Computed values

Crystal  Symmetry  Functional  Direction-averaged hole mass m_h (harmonic mean) [m₀]
ScGe2SbS5  P3m1, trigonal  LDA  0.573